[r2SCAN meta-GGA] HfMoN2 (#164), under biaxial strain of +0.8% in the (11-20) plane: strain normal to the (11-20) plane = -0.574 %
[DFT (PBEsol)] ordered Ge0.5Si0.5C (#156), under biaxial strain of +1.2% in the (11-20) plane: strain normal to the (11-20) plane = -0.376 %